DFT results

r²SCAN+rVV10 predicts that a P atom (bonded to 3 N, and to Cu of the surface) of intact adsorbed P(NMe2)3 on adsorbate-free Cu(111) (adsorbed at a surface density of 1.14 × 10¹⁴ per cm²) has a shortest bond length P-N of 1.68 Å, a longest bond length P-N of 1.71 Å, a bond length P-Cu (to the surface) of 2.30 Å and a height above the adsorbate-free surface's top heavy atom of 2.6 Å.